With HSE06 + one-dimensional multiphonon theory, we obtain for magnesium at a substitutional site (MgSi) in Si (spin-polarized, total moment 3 μB at charge state +1 and 2 μB at charge state 0) (remark: the spin is unsure; from an extrapolated curve; such values missed their lab check badly, and real capture can be far faster) a σ_p(T = 300 K) for direct multiphonon capture of a hole at a defect of charge 0 of 2.6e-14 cm², a σ_p(T = 150 K) for direct multiphonon capture of a hole at a defect of charge 0 of 3.6e-14 cm², a σ_p(T = 450 K) for direct multiphonon capture of a hole at a defect of charge 0 of 2e-14 cm², a direct multiphonon rate coefficient for hole capture at T = 300 K into the defect with initial charge q = 0 of 4e-07 cm³/s and a local Arrhenius activation energy of the cross-section for capturing a hole at charge 0, near 300 K of -0.01 eV.